Calculated properties

- orthorhombic O4SeSr(001) (Cmcm, orthorhombic), 11.3 Å slab: DFT-HSE06 computed band-gap energy 5.92 eV
- tetragonal BiIn2Pd8 (P4/mmm, tetragonal), neutral In vacancy, 33-atom supercell: DFT-r2SCAN density of states N(E) averaged over approximately EF ± 0.4 eV 0.616 states/eV per atom
- SrIr2GaSn (P4/nmm): DFT-HSE06 density of states N(E) averaged over approximately EF ± 0.4 eV 0.339 states/eV per atom
- tetragonal Al3CoRh2 (P4/mmm, tetragonal): DFT-PBEsol density of states N(E) averaged over approximately EF ± 0.2 eV 0.300 states/eV per atom, spin polarization near EF 15.68 %, Voigt–Reuss–Hill shear modulus 115.2 GPa, polycrystalline Young's modulus (Hill) 291.1 GPa, c11 329.4 GPa, c12 145.4 GPa
- monoclinic In2N6Sc3Y (P2/m, monoclinic), neutral Sc vacancy (site 1 of 2), 24-atom supercell: DD-r²SCANH computed largest eigenvalue gap in the neighborhood of the Fermi level 1.325 eV, computed ε(lowest unoccupied) − ε(highest occupied) 0.000 eV, total spin magnetic moment of the cell 2.999 μB, maximum atom-resolved spin moment 0.381 μB
- Zr2Co2Sn, (100) film, about 11 Å thick (on the ordered crystal's own axes), with Fe for the outermost Co: DFT-HSE06 density of states N(E) averaged over approximately EF ± 0.2 eV 0.342 states/eV per atom, spin polarization near EF 46.11 %, maximum atom-resolved spin moment 3.063 μB
- PtCu2 (I41/amd): DFT-HSE06 density of states N(E) averaged over approximately EF ± 0.4 eV 0.310 states/eV per atom
- LiInS2 (Pna21), (100) surface, 10.3 Å film: DFT-PBEsol γ_surf 0.54 J m-2
- Ag2TlAsS4 (I222), (010) surface, 10.1 Å film: WC (remark: doubtful: it includes the strain energy of another functional's geometry) γ_surf 0.20 J m-2
- tetragonal AlRh2Ta (P4/mmm, tetragonal): DFT-PBEsol Debye temperature from elastic constants 427.9 K
- Ga4AlN4P (Imm2), neutral P vacancy, 50-atom cell, from the pure elements: r²SCAN+D3(BJ)+SOC (remark: doubtful: it includes the strain energy of another functional's geometry) E_form -0.09 eV
- trigonal As2Te (P-3m1, trigonal), neutral Te vacancy (6-fold site), Te-rich environment, 63 atoms per supercell: SevenNet-l3i5 (machine-learned potential) (remark: doubtful: it includes the strain energy of another functional's geometry) E_form 0.55 eV
- monoclinic Au3SbSn2(100) (C2/c, monoclinic), 10.2 Å slab: DFT-r2SCAN γ_surf 0.45 J m-2
- hexagonal BaCaGe2Ni4 (P-6m2, hexagonal): DFT-PBEsol density of states N(E) averaged over approximately EF ± 0.4 eV 0.632 states/eV per atom
- monoclinic AgAlO8SSe (Cm, monoclinic): mBJ effective mass of electrons 0.82 mₑ
- orthorhombic Mg3NiO4 (Cmmm, orthorhombic): MACE-MPA-0 (machine-learned potential) mean atomic volume 9.7 Å³ per atom
- monoclinic Pd2Si2Zn (C2/m, monoclinic): DFT-r2SCAN mean atomic volume 16.0 Å³ per atom
- Ti2Co (I4/mmm): BLYP density of states N(E) averaged over approximately EF ± 0.2 eV 0.867 states/eV per atom, Fermi velocity averaged over the Fermi surface 2.798 10⁵ m/s, spin polarization near EF 5.06 %, maximum atom-resolved spin moment 0.246 μB
- In5NP4 (R3m), (11-20) surface, 4.0 Å film: DFT-PBEsol computed smallest direct gap 1.691 eV
- rhombohedral Al3NbPtW (R3m, rhombohedral): vdW-DF3-opt2 ΔE_mix vs. R-3m W2PtAl3 and R-3m Nb2PtAl3 -30.58 meV/atom
- hexagonal AlGaPt2Zr2 (P-6m2, hexagonal), neutral Al vacancy, 36-atom supercell: r²SCAN+SOC density of states N(E) averaged over approximately EF ± 0.4 eV 0.628 states/eV per atom
- tetragonal CrMo3Nb4 (P4/mmm, tetragonal), vanadium substituting for Nb (8-fold site), sublattice concentration 1/16: SG4 (remark: doubtful: it includes the strain energy of another functional's geometry) ΔE_sub 0.16 eV
- monoclinic Cl6InK4Tl (C2/m, monoclinic): DFT-PBEsol bulk modulus B 20 GPa
- Mg2Cd3S5 (I-4m2), (100) surface, 6.1 Å film: DFT-PBEsol valence band maximum below the vacuum level 5.86 eV